B2GP-PLYP-D3(BJ)//ωB97X-D3(BJ) run on gas-phase dissociation NbCl4(OSiMe3) → NbCl4 + OSiMe3 (remark: not checked against measurements) finished: dissociation energy at 0 K = 4.33 eV